Computed values

LDA run on a 5-layer stack of BN in Ab Bc Cb Bc Cb stacking, sites lettered from the bottom, anions in capitals (remark: not checked against measurements) finished: perpendicular separation of neighbouring atomic planes across the gap between layers 1 and 2 from the bottom = 3.228 angstrom, perpendicular separation of neighbouring atomic planes across the gap between layers 2 and 3 from the bottom = 3.253 angstrom, perpendicular separation of neighbouring atomic planes across the gap between layers 3 and 4 from the bottom = 3.247 angstrom, perpendicular separation of neighbouring atomic planes across the gap between layers 4 and 5 from the bottom = 3.247 angstrom
r2SCAN+rVV10 run on 5-layer stack of WS2 in AbA BcB AbA BcB CaC stacking, sites labeled bottom to top, uppercase for anions and lowercase for cations finished: perpendicular separation of neighbouring atomic planes across the gap between layers 1 and 2 from the bottom = 3.129 angstrom, perpendicular separation of neighbouring atomic planes across the gap between layers 2 and 3 from the bottom = 3.120 angstrom, perpendicular separation of neighbouring atomic planes across the gap between layers 3 and 4 from the bottom = 3.120 angstrom, perpendicular separation of neighbouring atomic planes across the gap between layers 4 and 5 from the bottom = 3.128 angstrom
LDA run on 5-layer stack of MoS2 in AbA BaB AcA CaC AcA stacking, sites labeled bottom to top, uppercase for anions and lowercase for cations (remark: not checked against measurements) finished: perpendicular separation of neighbouring atomic planes across the gap between layers 1 and 2 from the bottom = 2.926 angstrom, perpendicular separation of neighbouring atomic planes across the gap between layers 2 and 3 from the bottom = 2.894 angstrom, perpendicular separation of neighbouring atomic planes across the gap between layers 3 and 4 from the bottom = 2.927 angstrom, perpendicular separation of neighbouring atomic planes across the gap between layers 4 and 5 from the bottom = 2.926 angstrom
LDA run on 5-monolayer-thick WSe₂ film stacked AbA/BcB/AbA/BaB/AcA from bottom to top, sites labeled bottom to top, uppercase for anions and lowercase for cations (remark: not checked against measurements) finished: perpendicular separation of neighbouring atomic planes across the gap between layers 1 and 2 from the bottom = 3.079 angstrom, perpendicular separation of neighbouring atomic planes across the gap between layers 2 and 3 from the bottom = 3.089 angstrom, perpendicular separation of neighbouring atomic planes across the gap between layers 3 and 4 from the bottom = 3.073 angstrom, perpendicular separation of neighbouring atomic planes across the gap between layers 4 and 5 from the bottom = 3.082 angstrom